r²SCAN predicts that LiCd2InTeSe3 (Cm) has an energy of formation of -0.84 eV/atom. vdW-DF-cx gives ZnAlSiN3 (P21) (remark: doubtful: it includes the strain energy of another functional's geometry) an energy of formation of -1.14 eV/atom.